Simulation summary

| Crystal | Space group | Case | Functional | Result |
|---|---|---|---|---|
| Ca2PbSnO6 | - | (010) film, about 12 Å thick (on the ordered crystal's own axes), with S for the outermost O | HSE12 | calculated minimum direct band gap 2.321 eV |
| ZnInAl10 | C2/m | - | LDA | DOS within ~0.4 eV of E_F 0.350 states/eV per atom |